Calculated properties

Task: estimate the DFT-LDA result for SrVF6 (Fm-3m, cubic) (in the SrMoF6 lattice).
Answer: magnetization M 0.12 μB per atom

Task: estimate the WC result for CuInS2 (P1) (remark: doubtful: it includes the strain energy of another functional's geometry).
Answer: relative energy E_rel (reference: I-42d ordering) 33.37 meV atom⁻¹